Simulation summary

single Cu adatom on 0.25 ML I/Cu(100) | r²SCAN+rVV10 (remark: this method missed its lab check on metal adatoms; the added element's arrangement is assumed) | ΔE<sub>ads</sub> from the free atom (negative = exothermic) -3.409 eV